DFT results

Task: estimate the EAM (force field) result for the (0001) surface of Ta4Mo3 in R-3m (13.1 Å film).
Answer: surface formation energy 2.89 J/m²

Q: What does HSE give for a (010)-oriented monoclinic AuSnSbTe<sub>3</sub> surface in P2<sub>1</sub>/m (8.6 Å film)?
A: The calculated band gap is 0.97 eV.

Q: What does GGA-PBEsol give for a (110)-oriented monoclinic Ag<sub>2</sub>CuIn<sub>4</sub> surface in C2/m (8.1 Å film)?
A: The density of electronic states g(E) within roughly 0.2 eV on either side of the Fermi level is 0.483 states/eV per atom.

Task: estimate the SevenNet-l3i5 (machine-learned potential) result for a (001)-oriented orthorhombic TiIrGe surface in Pnma (3.7 Å film).
Answer: surface formation energy 1.46 J/m²

Task: estimate the HSE result for the (100) surface of In4GaP3As2 in Imm2 (4.1 Å film).
Answer: calculated band gap 2.38 eV

Task: estimate the GGA-PBEsol result for the (010) surface of PtCu2Al in C2/m (8.3 Å film) (remark: doubtful).
Answer: density of electronic states g(E) within roughly 0.2 eV on either side of the Fermi level 0.398 states/eV per atom

Q: What does HSE give for a (100)-oriented orthorhombic Sc<sub>3</sub>Rh surface in Pnma (9.8 Å film) (remark: doubtful: it includes the strain energy of another functional's geometry)?
A: The surface formation energy is 1.53 J/m².

Q: What does LDA give for an isolated sheet of tetragonal Ti<sub>3</sub>Se<sub>2</sub> in I4/mmm (1 layer)?
A: The vacuum work function is 4.50 eV.